formula & case & method & remark & 0 K thermochemical limit for the reaction [eV] \\
\hline
gas-phase dissociative electron attachment e⁻ + Ru(allyl)2 → Ru(allyl) + allyl⁻ & - & ωB97M-V//ωB97X-D3(BJ) & not checked against measurements; a ground state's spin is unsure & 2.57 \\
the gas-phase ion-pair formation e⁻ + TiCl(OMe)3 → TiCl(OMe)2⁺ + OCH3⁻ + e⁻ & - & PBE0-D3(BJ)//ωB97X-D3(BJ) & not checked against measurements & 9.81 \\
the gas-phase dissociative electron attachment e⁻ + HfPhCl3 → HfPhCl2⁻ + Cl & - & PBE0-D3(BJ)//ωB97X-D3(BJ) & not checked against measurements & 4.34 \\
gas-phase electron-impact dissociative ionization GeHFCl + e⁻ → H⁺ + GeFCl + 2e⁻ & - & ωB97M-V//ωB97X-D3(BJ) & not checked against measurements & 14.54 \\
gas-phase negative ion formation via e⁻ + PdO(OH) → Pd(OH)⁻ + O & - & PBE0-D3(BJ)//ωB97X-D3(BJ) & not checked against measurements & 1.60 \\
gas-phase electron-impact dissociative ionization SeH(CF$_{3}$) + e⁻ → CF$_{3}$⁺ + SeH + 2e⁻ & - & CCSD(T)//ωB97X-D3(BJ) & not checked against measurements & 11.75 \\
gas-phase dissociative electron attachment e⁻ + GeH2(SMe2) → GeH2⁻ + Me2S & - & PBE0-D3(BJ)//ωB97X-D3(BJ) & not checked against measurements & -0.06 \\
fragmentation of an isolated Zn(SiCl$_{3}$)Cl molecule into ZnCl⁻ and SiCl$_{3}$ upon electron attachment & - & r2SCAN-D4//ωB97X-D3(BJ) & not checked against measurements & 0.83 \\
the gas-phase dissociative electron attachment e⁻ + WO2Cl → WO2⁻ + Cl & - & PBE0-D3(BJ)//ωB97X-D3(BJ) & not checked against measurements & 2.80 \\
gas-phase dissociative ionization e⁻ + AsCl2(NEtMe) → AsCl(NEtMe) + Cl⁺ + 2 e⁻ & - & ωB97M-V//ωB97X-D3(BJ) & not checked against measurements & 16.33 \\
gas-phase DEA pathway from C$_{2}$H$_{3}$Cl to H plus a CHClCH⁻ ion consisting of weakly bound subunits & parent molecule: chloroethylene & B2GP-PLYP-D3(BJ)//ωB97X-D3(BJ) & not checked against measurements & 1.47 \\
gas-phase electron-impact dissociative ionization IrI(CO) + e⁻ → I⁺ + Ir(CO) + 2e⁻ & - & B2GP-PLYP-D3(BJ)//ωB97X-D3(BJ) & not checked against measurements; includes a large, rough spin-orbit shift; a ground state's spin is unsure & 12.49 \\
the gas-phase ion-pair formation e⁻ + BCl3(SMe2) → BCl2(SMe2)⁺ + Cl⁻ + e⁻ & - & ωB97M-V//ωB97X-D3(BJ) & not checked against measurements & 6.71 \\
gas-phase electron-impact dissociative ionization As(NH$_{2}$)$_{2}$ + e⁻ → NH$_{2}$⁺ + As(NH$_{2}$) + 2e⁻ & - & B2GP-PLYP-D3(BJ)//ωB97X-D3(BJ) & not checked against measurements; a ground state's spin is unsure & 13.87 \\
gas-phase dissociative ionization e⁻ + SiF(NMe2)2 → Si(NMe2)2⁺ + F + 2 e⁻ & - & B2GP-PLYP-D3(BJ)//ωB97X-D3(BJ) & not checked against measurements & 12.04 \\
the gas-phase dissociative ionization e⁻ + Mo(O)EtCl → MoOCl⁺ + C2H5 + 2 e⁻ & - & PBE0-D3(BJ)//ωB97X-D3(BJ) & not checked against measurements; a ground state's spin is unsure & 10.82 \\